crystal & symmetry & theory & result & observed \\
\hline
CrAlO2Cl2 & Pmm2 & rVV10 & unit-cell edge length a 3.191 Å; b lattice parameter 3.792 Å; cell length c 7.734 Å; ρ$_{calc}$ 3.227 g/cm^3; average nearest-neighbor distance ⟨d$_{NN}$⟩ 2.078 Å; mean nearest-neighbour (NN) distance of chromium for a coordination number of 4 2.010 Å & - \\
famatinite-type Cu$_{3}$AsSe$_{4}$ & - & DFT-PBE & unit-cell edge length a 5.636 Å; cell length c 11.21 Å & a = 5.57, c = 10.957 Å (tetragonal, sphalerite-like) \\